Calculated properties

Within PBE+D3(BJ), Mg2SbSe2 [P63/mmc] is found to have a formation energy per atom of -0.45 eV/atom.
In4TeSeS2 [R3m] was studied in PBE+D3(BJ), where its formation energy per atom equals -0.46 eV/atom.
Within MACE-MPA-0 (machine-learned potential), RuCo2Si6 [No. 164] is found to have a formation energy per atom of -0.41 eV/atom.
Ta2MnFe [No. 123] was studied in LAK (remark: doubtful: it includes the strain energy of another functional's geometry), where its formation energy per atom equals 0.11 eV/atom.